With DFT (r2SCAN), we obtain for Sc₅ZrCo₄ (#123) a calculated density of 5.11 g/cm3, an E_compound − E_competing phases of -6 meV/atom, an E_coh per atom of 4.74 eV atom⁻¹ and a density of states at the Fermi level of 0.44 per eV per atom.
Calculations on LiPF₆·3H₂O (#186) with r2SCAN+rVV10 yield a calculated density of 2.27 g/cm3, an E_compound − E_competing phases of 10 meV/atom and an E_coh per atom of 3.93 eV atom⁻¹.
Calculations on Al₂SiTe (#12) with r2SCAN+rVV10 yield a calculated density of 3.37 g/cm3, an E_compound − E_competing phases of 41 meV/atom and an E_coh per atom of 3.88 eV atom⁻¹.
With DFT (PBEsol), we obtain for Co₃Ni₈ (#12) a calculated density of 9.39 g/cm3, an E_compound − E_competing phases of 11 meV/atom and a density of states at the Fermi level of 1.22 per eV per atom.
With DFT (r2SCAN), we obtain for LiTi₄N₄ (#87) a calculated density of 4.46 g/cm3, an E_compound − E_competing phases of 54 meV/atom, an E_coh per atom of 6.06 eV atom⁻¹ and a density of states at the Fermi level of 0.35 per eV per atom.
With DFT (r2SCAN), we obtain for TiZn₂Ge (#123) a calculated density of 7.10 g/cm3, an E_compound − E_competing phases of 25 meV/atom, an E_coh per atom of 3.18 eV atom⁻¹ and a density of states at the Fermi level of 0.28 per eV per atom.
Calculations on Ta₂Pd (#69) with DFT (r2SCAN) yield a calculated density of 15.48 g/cm3, an E_compound − E_competing phases of 36 meV/atom, an E_coh per atom of 6.90 eV atom⁻¹ and a density of states at the Fermi level of 0.74 per eV per atom.
With DFT (r2SCAN), we obtain for Pr₁₂Ni₆Zn (#204) a calculated density of 6.87 g/cm3, an E_compound − E_competing phases of 3 meV/atom and a density of states at the Fermi level of 0.82 per eV per atom.
Calculations on Cu₂SeCl (#122) with hybrid DFT (HSE06) yield a calculated density of 4.78 g/cm3 and an E_compound − E_competing phases of 87 meV/atom.
With DFT (r2SCAN), we obtain for Zr₂V₂C₃ (#12) a calculated density of 6.11 g/cm3, an E_compound − E_competing phases of -1 meV/atom, an E_coh per atom of 7.03 eV atom⁻¹ and a density of states at the Fermi level of 0.40 per eV per atom.
Calculations on Sr3NpO6 (R-3) with DFT (r2SCAN) yield a calculated density of 5.71 g/cm3, an E_compound − E_competing phases of -36 meV/atom and an E_coh per atom of 5.94 eV atom⁻¹.
With DFT (r2SCAN), we obtain for antifluorite Li2Se (Fm-3m) a calculated density of 2.88 g/cm3, an E_compound − E_competing phases of -338 meV/atom and an E_coh per atom of 3.32 eV atom⁻¹. Measurements on it find a density of 2.83 g/cm³ (fluorite, X-ray) and a cohesive energy of 3.34 eV per atom (heats of formation).
With DFT (r2SCAN), we obtain for YPS (#62) a calculated density of 4.20 g/cm3, an E_compound − E_competing phases of -41 meV/atom and an E_coh per atom of 5.29 eV atom⁻¹.
Calculations on Bi₆TeO₁₂ (#148) with DFT (r2SCAN) yield a calculated density of 8.80 g/cm3, an E_compound − E_competing phases of 13 meV/atom and an E_coh per atom of 3.89 eV atom⁻¹.
With DFT (r2SCAN), we obtain for MgZn₉Al₂ (#141) a calculated density of 5.82 g/cm3, an E_compound − E_competing phases of 85 meV/atom, an E_coh per atom of 1.80 eV atom⁻¹ and a density of states at the Fermi level of 0.28 per eV per atom.
Calculations on LaRu₂P₂ (#139) with DFT (r2SCAN) yield a calculated density of 7.52 g/cm3, an E_compound − E_competing phases of -86 meV/atom, an E_coh per atom of 5.81 eV atom⁻¹ and a density of states at the Fermi level of 0.55 per eV per atom.